Calculated properties

compound & space group & case & method & result & observed \\
\hline
2H-TaS2 & P63/mmc & +3% uniaxial strain along [1-100] & HSE06+D3(BJ) & average DOS within approximately ±0.2 eV of the Fermi level 0.612 states/eV per atom; ΔE vs. the undeformed cell 9.977 meV atom⁻¹; uniaxial stress (tension positive) 6.088 GPa & - \\
VInO2 & R-3m & - & GGA-PBEsol & compression modulus 105 GPa & - \\
ThCr2Si2-type Co2LaP2 & - & - & AM05 & net spin moment 0.19 Bohr magnetons per atom & saturation moment per atom = 0.156 μB (tetragonal, magnetic measurement) \\
tin disulfide & Pnnm & - & PET-MAD-S 1.6 (machine-learned potential) & V/N 26.8 Å^3/atom & - \\
Pb2Sn2Te2SSe & Cm & - & GGA-PBEsol & maximum phonon frequency at Γ (simulation cell) 164.2 cm⁻¹; Pb2Sn2S3Se–Pb2Sn2Te3Se mixing energy (Cm endmembers as reference) 16.46 meV atom⁻¹ & - \\
Li2SrTiO4 & I-42m & - & LDA+U & c13 54.42 GPa; c33 139.9 GPa; c44 32.99 GPa; polycrystalline Poisson's ratio ν (Hill average) 0.301; longitudinal sound velocity v_l (polycrystalline) 6.397 km/s; transverse sound velocity v_t of the polycrystalline aggregate 3.411 km/s & - \\
Sc6Ga2O & Fm-3m & - & r2SCAN meta-GGA & density ρ 4.229 g/cm³; average nearest-neighbor distance 2.377 Å; cell length a 8.741 Å; average nearest-neighbor distance at the 12-coordinate Ga site 3.090 Å & - \\
GaZnNi & Imma & - & GGA-PBEsol & Debye temperature Θ_D from the average sound velocity 377.8 K & - \\
TiTaB4 & Pmmm & superlattice with 1/1 periodicity & r2SCAN meta-GGA & electrical resistivity at 300 K 5.6 uOhm cm & - \\
Ta4NbBi & Amm2 & - & GGA-PBEsol & average DOS within approximately ±0.4 eV of the Fermi level 0.734 states/eV per atom; maximum phonon frequency at Γ (simulation cell) 211.4 cm⁻¹; Nb5Bi–Ta5Bi mixing energy (Cmmm endmembers as reference) 5.908 meV atom⁻¹ & - \\
gamma-Nb4N3 & - & - & SG4 & V/N 11.6 Å^3/atom & - \\
Ag2BaSiS3Se & P1 & - & PET-OMAD-S (machine-learned potential) & V/N 23.0 Å^3/atom & - \\